Calculated properties

According to WC, hexagonal diamond Si has a computed smallest direct gap of 0.921 eV. Measurements on Si (phase not stated) find a smallest direct gap of 3.4 eV (4.2 K, at Γ point).